Computed values

compound, space group, system, method, remark, highest optical phonon frequency at Γ [cm^-1]
BaAg2Pd, "Cmcm, orthorhombic", -, PET-OMat-S (machine-learned potential), without LO-TO splitting, 148
SrSbO3, "C2/m, monoclinic", -, MACE-MPA-0 (machine-learned potential), without LO-TO splitting, 620
Mn4CoPd15, "P4/mmm, tetragonal", -, MACE-MPA-0 (machine-learned potential), without LO-TO splitting, 197
CdGeO3, "R-3c, rhombohedral", 20 GPa, DFT-PBEsol, without LO-TO splitting, 837
Ti2NbMo3, "R-3m, rhombohedral", -, PET-MAD-S 1.6 (machine-learned potential), without LO-TO splitting, 376
Ti5Mo3C2N2, "C2, monoclinic", -, PET-MAD-S 1.6 (machine-learned potential), without LO-TO splitting, 707
AgCuIn2, "P-6m2, hexagonal", -, DFT-PBEsol, without LO-TO splitting, 185
Sc3Cd2In, "P4/mmm, tetragonal", -, DFT (r2SCAN), without LO-TO splitting, 202
Zr6PdGa, "Pm-3, cubic", -, MACE-MPA-0 (machine-learned potential), without LO-TO splitting, 162
HfAu2, I4/mmm, -, SevenNet-l3i5 (machine-learned potential), without LO-TO splitting, 133
Ba6Zn2GaIn3, "Immm, orthorhombic", -, PET-OMat-S (machine-learned potential), without LO-TO splitting, 88
CdMgSeTe, "Pmn2_1, orthorhombic", -, PET-OMat-S (machine-learned potential), without LO-TO splitting, 279
NaAlSe2, "I-42d, tetragonal", -, DFT-PBEsol, without LO-TO splitting, 377
PbSb2O6, "P-31m, trigonal", 7.5 GPa, DFT-PBEsol, without LO-TO splitting, 670
NbNi2Fe, P4/mmm, -, SevenNet-0 (machine-learned potential), without LO-TO splitting, 239
Y3Fe3Sn, "Cmcm, orthorhombic", -, DFT (r2SCAN), doubtful; without LO-TO splitting, 238
Cs3RuO4, I4/mmm, -, PET-OMat-S (machine-learned potential), without LO-TO splitting, 733
Al7P6Sb, "Cm, monoclinic", -, PET-OMAD-S (machine-learned potential), without LO-TO splitting, 447
Pt4Cu2InGa, P4/mmm, -, PET-MAD-S 1.6 (machine-learned potential), without LO-TO splitting, 221
Ti8Ir3Cu5, "P4mm, tetragonal", -, SevenNet-0 (machine-learned potential), without LO-TO splitting, 264
Ge5C3, "P-43m, cubic", -, GFN1-xTB (tight binding), without LO-TO splitting, 512
Nb7Ru, "I4/mmm, tetragonal", -, PET-OMat-S (machine-learned potential), without LO-TO splitting, 237
Ag3Al5, "Cm, monoclinic", -, EAM (force field), without LO-TO splitting, 288
CrIr2, "C2/m, monoclinic", -, DFT-PBEsol, without LO-TO splitting, 306
ScSiGe, "Cmcm, orthorhombic", -, PET-MAD-S 1.6 (machine-learned potential), without LO-TO splitting, 343
Zr4MoIr3, "I4/mmm, tetragonal", -, PET-OMat-S (machine-learned potential), without LO-TO splitting, 261
KLu2NbO6, "P2_1/c, monoclinic", -, MACE-MPA-0 (machine-learned potential), without LO-TO splitting, 736
B2In3N4P, "I-4m2, tetragonal", -, PET-OMAD-S (machine-learned potential), without LO-TO splitting, 802
ScZr4TiPb4, "P4/m, tetragonal", -, DFT-PBEsol, without LO-TO splitting, 234
KSrBi, P4/nmm, -, DFT-PBEsol, without LO-TO splitting, 131
B2Al2P3Sb, "Cm, monoclinic", -, DFT-PBEsol, without LO-TO splitting, 717
Y3Ru2Au, "P4/mmm, tetragonal", -, PET-OMat-S (machine-learned potential), without LO-TO splitting, 199